{"compound": "LiBaCeCl6", "space_group": "P-31c", "method": "r2SCAN+U shifted to the HSE06 gap", "refractive index at long wavelengths": 1.60, "electronic permittivity": 2.57, "refractive index at 589 nm": 1.62, "birefringence at long wavelengths": 0.011, "birefringence at 589 nm": 0.012, "Abbe number": 60}
{"compound": "LaIrAs2", "space_group": "R-3m", "method": "r2SCAN + SOC", "r2SCAN gap with the coupling [eV]": 0.00}
{"compound": "C36H36N2Si2", "space_group": "P-1", "method": "r2SCAN+rVV10", "elastic constant (C45) [GPa]": -2.3, "elastic constant (C46) [GPa]": 4.0, "elastic constant (C56) [GPa]": 0.0}
{"compound": "LaRu4Y", "space_group": "R3m", "method": "DFT-r2SCAN", "largest spin moment within a sphere [μB]": 0.23}